First-principles data

[r²SCAN] Nb solute at the Σ5(210)[001] STGB in fcc Ir, most open Ir substitutional site, solute coverage 1/0.83 nm⁻² (remark: this method missed its lab check): segregation energy from a substitutional site in bulk Ir (negative if bound) = -0.20 eV
[r²SCAN] Mo at the coincidence interface of Ir(111) with Si-terminated 3C-SiC(111), one solute atom per 0.77 nm², matched at 4:3 surface cells, rotated by 30°, SiC strained by 1.9% and 1.9% (remark: not checked against measurements; an idealized interface, with no sites tried inside the SiC): segregation energy from a substitutional site in bulk Ir (negative if bound) (most stable site) = -0.04 eV
[r²SCAN] manganese at the coincidence-lattice interface of iridium (111) with the nitrogen-terminated (0001) face of WC-type TaN, most stable interstitial site, solute density one per 1.02 nm², cells matched 16:13 at the surfaces, in-plane twist 13.9°, TaN strains 2.7% and 2.7% (remark: not checked against measurements; an idealized interface, with no sites tried inside the TaN): segregation energy from a substitutional site in bulk Ir (negative if bound) = -0.88 eV
[r²SCAN] Ru at the Ir(111)/β-Si3N4(0001) coincidence interface, substitutional at the Ir site under greatest compression, 1.60 nm² per solute, 25:3 supercell matching, rotation 30°, in-plane strain in Si3N4 of 3.2% and 3.2% (remark: not checked against measurements; an idealized interface, with no sites tried inside the Si3N4): segregation energy from a substitutional site in bulk Ir (negative if bound) = 0.36 eV
[r²SCAN] Si at the coherent interface of Ir(111) with Ru(0001), substituting for Ir 1.1 Å from the interface plane, one solute atom per 0.77 nm², matched at 1:1 surface cells, rotated by 0°, Ru strained by 0.5% and 0.5% (remark: not checked against measurements; an idealized interface, with no sites tried inside the Ru): segregation energy from a substitutional site in bulk Ir (negative if bound) = 0.21 eV
[GGA-PBEsol] Mo segregant at the Ti-terminated Ir(111)/TiN(111) coincidence interface, one impurity atom per 1.02 nm², near-coincidence match of 16:13 surface cells, in-plane rotation 13.9°, misfit accommodated by straining TiN 0.8% and 0.8% (remark: not checked against measurements; an idealized interface, with no sites tried inside the TiN): segregation energy from a substitutional site in bulk Ir (negative if bound) (most stable site) = 0.16 eV
[RPBE] Cu at the Ir/SiO2 coincidence phase boundary, (111) plane of Ir against the O-terminated (0001) plane of α-quartz SiO2, one impurity atom per 0.83 nm², near-coincidence match of 13:4 surface cells, in-plane rotation 13.9°, misfit accommodated by straining SiO2 -0.4% and -0.4% (remark: not checked against measurements; an idealized interface, with no sites tried inside the SiO2; the partner has distorted; may depend strongly on the coverage): segregation energy from a substitutional site in bulk Ir (negative if bound) (most stable site) = -0.63 eV